{"formula": "the reaction CCHC(O)CHC* → CCHCO* + CHC* on Ru(0001)", "xc": "optB88-vdW//rev-vdW-DF2", "remark": "not checked against measurements", "reaction energy at infinite separation of the adsorbed species [eV]": 0.21}